Simulation summary

compound	space group	theory	result
YRh3O6	C2/m	r2SCAN meta-GGA	bulk modulus K 145 GPa
K2MgGeTe4	I-42m	r2SCAN+rVV10	average volume per atom 32.5 Å³ per atom